anatase TiO2 (I41/amd) doped with Sb on 3.12% of the Ti sites (9.1×10²⁰ cm⁻³), periodic array of neutral dopants, at the undoped r2SCAN lattice, site symmetry -42m by r2SCAN (remark: not checked against measurements) => average bond length around Sb 1.964 Å, shortest bond length around Sb 1.956 Å, longest Sb nearest-neighbor bond length 1.980 Å, Sb displacement from the substitutional site 0.00 Å, avg. NN bond length of the replaced host atom (undoped) 1.951 Å
silylated alpha-cristobalite SiO2 (101) surface, 2.4 O-SiMe3 and 2.4 OH per square nanometer, etch step (*O)Si(CH3)3 + HF(g) + HF(g) → (*O)SiF(CH3)2 + CH4(g) + HF(g) (HF replacing CH3, with a second HF as the proton's relay), 1.63 nm² cell by transition-state theory on ωB97M-V//r²SCAN+rVV10 (remark: r2SCAN+rVV10 missed its lab check on barriers; a higher saddle may lie on the way; this method's largest rise lies between other states) => base-10 logarithm of the forward rate constant in s⁻¹ at 25 °C, with the adsorbed state as the initial state -20.6, base-10 logarithm of the forward rate constant in s⁻¹ at 250 °C, with the adsorbed state as the initial state -6.3, base-10 logarithm of the forward rate constant in s⁻¹ at 600 °C, with the adsorbed state as the initial state 1.3
reaction RuCl4* + Si* → RuCl3* + SiCl* on Ru/Si-terminated CsCl-type RuSi(110) precovered with 14.4 Si per nm², 0.97 nm² cell by harmonic transition-state theory on r²SCAN+rVV10//rev-vdW-DF2 (remark: the same calculation in rev-vdW-DF2 missed its lab check on clean surfaces' barriers; the surface itself rearranges; an adsorbed state may be short-lived; only an estimate, as no saddle converged) => log10 of the forward rate coefficient in s⁻¹ per surface site at 200 °C, for unit coverages of the reactants -14.6, log10 of the forward rate coefficient in s⁻¹ per surface site at 300 °C, for unit coverages of the reactants -9.6, log10 of the forward rate coefficient in s⁻¹ per surface site at 400 °C, for unit coverages of the reactants -6.0
HfSiO4 (space group I41/amd), Al on Si's site next to P on Si's site, charge -1, spin 1/2, about C1 symmetry, nucleus: O with 1 P at 1.60 Å and 2 Hf at 2.24 to 2.27 Å, 1.6 Å from the atom with the most spin by HSE06 (remark: this charge is never the stable one) => p contribution to the site's PAW-sphere spin magnetisation 0.014 electrons